First-principles data

monoclinic ZrO₂ (P2₁/c), S substitutional on O, charge -1, spin 1/2, on the O site with 3 Zr at a mean 2.09 Å, about C1 symmetry, nucleus: Zr with 6 O at 2.15 to 2.29 Å and 1 S at 2.42 Å, with the most spin by DD-PBE0 on HSE06 geometries (remark: not checked against measurements) => quadrupolar coupling constant of ⁹¹Zr 21.9 MHz